First-principles data

According to HSE12s, body-centered cubic Au (remark: doubtful: it includes the strain energy of another functional's geometry) has an energy relative to the fcc structure of 33.13 meV/atom.
At the DFT-HSE06 level, hcp Pb (C2/m starting geometry) (remark: doubtful: it includes the strain energy of another functional's geometry) shows an energy relative to the fcc structure of 22.17 meV/atom.